cubic V₃P in Pm3̄n, cubic
functional: LDA
mean atomic volume: 11.6 Å3/atom

Zr3VIn2C2 in P3m1
functional: optB86b-vdW
mean atomic volume: 17.0 Å3/atom

monoclinic LaAlSeS in Pm, monoclinic
functional: LC-ωPBE+SOC
mean atomic volume: 23.4 Å3/atom

cubic Hg₃Cu in Pm3̄m, cubic
functional: MACE-MPA-0 (machine-learned potential)
mean atomic volume: 20.7 Å3/atom